| Compound | Symmetry | Case | Functional | Mean binding energy of oxygen atoms in the host's interstices [eV] | Volume expansion upon O insertion [%] | Incorporated O content x (atoms/f.u.) |
|---|---|---|---|---|---|---|
| LaZrIr | P4/nmm | element: O | r²SCAN | 5.33 | 5.8 | 1 |